Computed values

crystal	symmetry	system	method	remark	result
the reaction Rh(C2H4)2(acac)* → Rh(CH3C(O)CHC(CH2)O)(C2H4)2* + H* on Rh(111) precovered with 23.5 B per nm²	-	1.57 nm² cell, acac: acetylacetonate	r²SCAN+rVV10//rev-vdW-DF2	the same calculation in rev-vdW-DF2 missed its lab check on clean surfaces' barriers; an adsorbed state may be short-lived; the layer has a lower arrangement that the search missed; the search may have missed a lower arrangement of the layer; the slab's lower magnetic state isn't used	activation barrier from the adsorbed reactant 1.35 eV
cubic Y2O3	Ia-3	Si on Y's site, charge +1, on the Y site with 6 O at 2.25 to 2.33 Å	r2SCAN meta-GGA	such values missed their lab check	initial-state O 1s binding-energy shift from the perfect crystal (mean over 2 atoms 1.7 Å from the defect's centre, the lower in value of 2 sorts there) 0.83 eV; initial-state O 1s binding-energy shift from the perfect crystal (mean over 2 atoms 1.7 Å from the defect's centre, the higher in value of 2 sorts there) 1.02 eV; initial-state O 1s binding-energy shift from the perfect crystal (mean over 2 atoms 3.0 Å from the defect's centre) -0.31 eV
gas-phase ion-pair formation e⁻ + SiPh(OMe)2 → SiPh(OMe)⁺ + OCH3⁻ + e⁻	-	-	ωB97M-V//ωB97X-D3(BJ)	not checked against measurements	thermochemical threshold energy at 0 K 9.32 eV
In-Ga-Zn oxide (amorphous, 2:1:3 metal atomic ratio)	-	O atom (of a hydroxyl; neighbours Zn at 2.03 Å (which has 4 O), In at 2.16 Å (5 O), In at 2.41 Å (6 O); H at 1.019 Å; 1.02 Å from the defect) at interstitial H (charge +1; as a hydroxyl; nearest metals Zn at 2.4 Å, Zn at 2.4 Å, In at 2.7 Å, In at 2.8 Å and In at 2.8 Å)	HSE06 on r²SCAN geometries	such values missed their lab check; a learned potential made the glass	quadrupole coupling C_Q of ¹⁷O 4.20 MHz; field-gradient asymmetry η 0.64
the reaction Mo(NH3)F4* → MoF4* + NH3* on Mo/N-terminated β-Mo2N(001)	-	-	harmonic transition-state theory on r²SCAN+rVV10//rev-vdW-DF2	the same calculation in rev-vdW-DF2 missed its lab check on barriers; may include the slab's own magnetism; the program warned about an electronic state; the barrier may be too low, as DFT didn't follow the whole path	log10 of the backward rate constant in s⁻¹ (300 °C, per site at unit coverages) 2.7
Mo(CH2CHCHCH2) adsorbate on Mo(110)	-	-	rev-vdW-DF2	this method missed its lab check	formation energy (against Mo(s), CH4(g) and H2(g)) 2.94 eV
gaseous Si(OMe)3(OAc)	-	name: (acetato)trimethoxysilane	ωB97M-V//ωB97X-D3(BJ)	not checked against measurements; the ion is at best metastable	adiabatic electron affinity -0.44 eV; anion vertical detachment energy 1.81 eV
gas-phase ion-pair formation e⁻ + CH2NMe2 → CH3N(CH)CH3⁺ + H⁻ + e⁻	-	parent molecule: dimethylaminomethyl radical	ωB97M-V//ωB97X-D3(BJ)	not checked against measurements	thermochemical threshold energy at 0 K 9.74 eV